Calculated properties

| Compound | Case | Theory | Remark | Result |
|---|---|---|---|---|
| dissociation of Al(acac)I* into Al(acac)* and I* on Al/Rh-terminated RhAl(110) | acac: acetylacetonate | harmonic transition-state theory on rev-vdW-DF2 | this method missed its lab check on barriers; a pose with a barely broken bond is lower; an earlier saddle may be higher | base-10 logarithm of the forward reaction rate constant in s⁻¹ at 200 °C 13.0; base-10 logarithm of the forward reaction rate constant in s⁻¹ at 300 °C 13.1; base-10 logarithm of the forward reaction rate constant in s⁻¹ at 400 °C 13.1 |
| the reaction H2* + F* → HF* + H* on Mo(111) | - | harmonic transition-state theory on r2SCAN+rVV10//rev-vdW-DF2 | the same calculation in rev-vdW-DF2 missed its lab check on barriers; only an estimate, as no saddle converged | lg(kf/s⁻¹) at 200 °C, site-normalised, unit coverages 6.8; lg(kf/s⁻¹) at 300 °C, site-normalised, unit coverages 7.9; lg(kf/s⁻¹) at 400 °C, site-normalised, unit coverages 8.7; base-10 logarithm of the per-site reverse rate constant in s⁻¹ at 300 °C and unit coverages 12.7 |
| reaction Ru(Cp)* + H* → Ru* + CpH* on Ru(0001) | - | harmonic transition-state theory on optB88-vdW//rev-vdW-DF2 | the same calculation in rev-vdW-DF2 missed its lab check on barriers; the saddle is only one stage's, and another may be higher; DFT didn't follow the whole path | lg(kf/s⁻¹) at 200 °C, site-normalised, unit coverages -6.7; lg(kf/s⁻¹) at 300 °C, site-normalised, unit coverages -3.6; lg(kf/s⁻¹) at 400 °C, site-normalised, unit coverages -1.4; base-10 logarithm of the per-site reverse rate constant in s⁻¹ at 300 °C and unit coverages 4.3 |
| Ti(C₂H₅)Br₃(a) + H(a) → TiBr₃(a) + C₂H₆(a) on Al₃Ti(110) (Al-terminated) | - | harmonic transition-state theory on RPBE//rev-vdW-DF2 | - | lg(kf/s⁻¹) at 200 °C, site-normalised, unit coverages 7.5; lg(kf/s⁻¹) at 300 °C, site-normalised, unit coverages 8.6; lg(kf/s⁻¹) at 400 °C, site-normalised, unit coverages 9.4 |
| the reaction SiH3SiH* → SiH3* + SiH* on Si-terminated Mo5Si3(110) | - | harmonic transition-state theory on optB88-vdW//rev-vdW-DF2 | the same calculation in rev-vdW-DF2 missed its lab check on barriers; the saddle is mainly another motion than the bond's breaking | base-10 logarithm of the forward reaction rate constant in s⁻¹ at 200 °C 8.0; base-10 logarithm of the forward reaction rate constant in s⁻¹ at 300 °C 8.9; base-10 logarithm of the forward reaction rate constant in s⁻¹ at 400 °C 9.5; base-10 logarithm of the per-site reverse rate constant in s⁻¹ at 300 °C and unit coverages 2.9 |
| *BH₂ → *BH + *H over Ir(211) | - | harmonic transition-state theory on r2SCAN+rVV10//rev-vdW-DF2 | the same calculation in rev-vdW-DF2 missed its lab check on barriers | base-10 logarithm of the forward reaction rate constant in s⁻¹ at 200 °C 13.0; base-10 logarithm of the forward reaction rate constant in s⁻¹ at 300 °C 13.1; base-10 logarithm of the forward reaction rate constant in s⁻¹ at 400 °C 13.1; base-10 logarithm of the per-site reverse rate constant in s⁻¹ at 300 °C and unit coverages 4.8 |
| SiH₂I* → SiH₂* + I* on the Si-terminated tetragonal MoSi₂(112) surface | - | harmonic transition-state theory on rev-vdW-DF2 | this method missed its lab check on barriers | base-10 logarithm of the forward reaction rate constant in s⁻¹ at 200 °C 8.5; base-10 logarithm of the forward reaction rate constant in s⁻¹ at 300 °C 9.2; base-10 logarithm of the forward reaction rate constant in s⁻¹ at 400 °C 9.6; base-10 logarithm of the per-site reverse rate constant in s⁻¹ at 300 °C and unit coverages 5.0 |
| cyclo[C(CH)CHCHCHCH](ads) + O(ads) → cyclo[C(C)CHCHCHCH](ads) + OH(ads) on Rh(111) | - | harmonic transition-state theory on optB88-vdW//rev-vdW-DF2 | the same calculation in rev-vdW-DF2 missed its lab check on barriers | lg(kf/s⁻¹) at 200 °C, site-normalised, unit coverages -0.6; lg(kf/s⁻¹) at 300 °C, site-normalised, unit coverages 1.8; lg(kf/s⁻¹) at 400 °C, site-normalised, unit coverages 3.6; base-10 logarithm of the per-site reverse rate constant in s⁻¹ at 300 °C and unit coverages 4.3 |
| cleavage of chlorine from surface-bound SiCl₄, with SiCl₃ and Cl both staying adsorbed, on Mo₃Si(110) terminated by silicon | - | harmonic transition-state theory on optB88-vdW//rev-vdW-DF2 | the same calculation in rev-vdW-DF2 missed its lab check on barriers; DFT didn't follow the whole path | base-10 logarithm of the forward reaction rate constant in s⁻¹ at 200 °C 8.7; base-10 logarithm of the forward reaction rate constant in s⁻¹ at 300 °C 9.3; base-10 logarithm of the forward reaction rate constant in s⁻¹ at 400 °C 9.7; base-10 logarithm of the per-site reverse rate constant in s⁻¹ at 300 °C and unit coverages -0.5; log10 of the reaction probability per incident gas molecule at 300 °C -2.1 |
| the reaction TiF* + H* → Ti* + HF* on Si-terminated C54-TiSi2(111) | - | harmonic transition-state theory on r2SCAN+rVV10//rev-vdW-DF2 | the same calculation in rev-vdW-DF2 missed its lab check on barriers; the saddle is only one stage's, and another may be higher; DFT didn't follow the whole path; the saddle is mainly another motion than the bond's breaking | lg(kf/s⁻¹) at 200 °C, site-normalised, unit coverages -10.0; lg(kf/s⁻¹) at 300 °C, site-normalised, unit coverages -5.6; lg(kf/s⁻¹) at 400 °C, site-normalised, unit coverages -2.5; base-10 logarithm of the per-site reverse rate constant in s⁻¹ at 300 °C and unit coverages 13.1 |
| the reaction Al(Me-amd)Cl* → AlCl* + Me-amd* on Al/Ni-terminated NiAl(110) | Me-amd: N,N'-dimethylacetamidinate | harmonic transition-state theory on r2SCAN+rVV10//rev-vdW-DF2 | the same calculation in rev-vdW-DF2 missed its lab check on barriers; no saddle was found on the path | base-10 logarithm of the forward reaction rate constant in s⁻¹ at 200 °C 7.1; base-10 logarithm of the forward reaction rate constant in s⁻¹ at 300 °C 8.2; base-10 logarithm of the forward reaction rate constant in s⁻¹ at 400 °C 8.8; base-10 logarithm of the per-site reverse rate constant in s⁻¹ at 300 °C and unit coverages 13.1 |
| Al(CH₃)I₂ dissociation into AlI₂ and CH₃ on the Al-terminated (110) surface of γ-TiAl | - | harmonic transition-state theory on RPBE//rev-vdW-DF2 | - | base-10 logarithm of the forward reaction rate constant in s⁻¹ at 200 °C 9.0; base-10 logarithm of the forward reaction rate constant in s⁻¹ at 300 °C 9.5; base-10 logarithm of the forward reaction rate constant in s⁻¹ at 400 °C 9.9; base-10 logarithm of the per-site reverse rate constant in s⁻¹ at 300 °C and unit coverages 9.5; log10 of the reaction probability per incident gas molecule at 300 °C -0.2 |